Computed values

- Ni3In2S2 (R-3m): DFT-PBEsol DOS near E$_{F}$ (about ±0.2 eV) 0.467 states/eV per atom